Computed values

Task: estimate the PBEsol result for Ta4NbC5 [C2/m].
Answer: DOS near EF (about ±0.4 eV) 0.322 states/eV per atom

Q: What does rSCAN give for tin-site lead (Pb_Sn) in tetragonal KSnO3 [#99] (with 25% lead) (remark: doubtful)?
A: The DOS near EF (about ±0.4 eV) is 0.739 states/eV per atom.

Task: estimate the PBEsol result for neutral antisite lithium on the silver sublattice (Li_Ag) in monoclinic Li2ScAg2 [#12] (30 atoms per supercell).
Answer: DOS near EF (about ±0.4 eV) 0.473 states/eV per atom

Q: What does PBEsol give for WGeSi [P4/nmm]?
A: The DOS near EF (about ±0.4 eV) is 0.202 states/eV per atom.

Task: estimate the r2SCAN result for aluminum-site zinc (Zn_Al) in Heusler NbRu2Al (1/8 substitution).
Answer: DOS near EF (about ±0.4 eV) 0.239 states/eV per atom

Q: What does PBE+D3(BJ) give for a neutral Sn vacancy in α-Sn [Fd-3m] (32-atom cell)?
A: The DOS near EF (about ±0.4 eV) is 0.332 states/eV per atom.

Task: estimate the PBEsol result for tetragonal NbRh [#123].
Answer: DOS near EF (about ±0.4 eV) 0.856 states/eV per atom

Q: What does PBE give for substitutional gold (Au_Pt) in hcp platinum [#194] (1/36 substitution) (remark: doubtful)?
A: The DOS near EF (about ±0.4 eV) is 1.575 states/eV per atom.